Crystal & Space group & Case & Functional & Remark & Result \\
\hline
carbon & - & two-dimensional structure, bilayer, 0° twist, C atop C & PBEsol & - & work function 4.3 eV \\
Li2CuHgSb2 & P3m1, no. 156 & (3,3) superlattice & PBEsol+D3(BJ) & doubtful: it includes the strain energy of another functional's geometry & formation energy -0.3 eV/atom \\
WSSe & - & two-dimensional structure, 2L, θ = 0°, Se-over-hollow registry & GLLB-SC & - & calculated smallest direct gap 1.617 eV \\
HfTiSiGe & Pmma & 2 + 2 superlattice & PET-MAD-S 1.6 (machine-learned potential) & - & formation energy -0.4 eV/atom \\